Simulation summary

Q: What does r2SCAN ΔSCF on r2SCAN+rVV10 geometries give for an F atom (in CHF2; bonded to C, and to Hf of the surface) of reacted CF2 (turned into CHF2 (with H from the slab, on Hf and O)) on amorphous HfO2 with 6.7 OH per nm² (coverage 0.84 per nm²) (remark: not checked against measurements; one small patch, and a learned potential made the glass; other products may be lower)?
A: The F 1s binding energy shift relative to F bonded to C in gas-phase CF2 is -4.58 eV, the F 1s CLS in the initial-state approximation, relative to F bonded to C in isolated CF2 molecules is -2.49 eV and the final-state component ΔE_final of the F 1s shift from F bonded to C in CF2 gas is -2.09 eV.

Q: What does HSE06 ΔSCF on r2SCAN+rVV10 geometries give for an F atom (bonded to Si; one of 2 alike) of intact adsorbed SiF2 on α-quartz SiO2(0001) with 9.7 geminal silanols per nm² (coverage 0.70 per nm²) (remark: not checked against measurements)?
A: The F 1s binding energy shift relative to F bonded to Si in gas-phase SiF2 is -1.92 eV.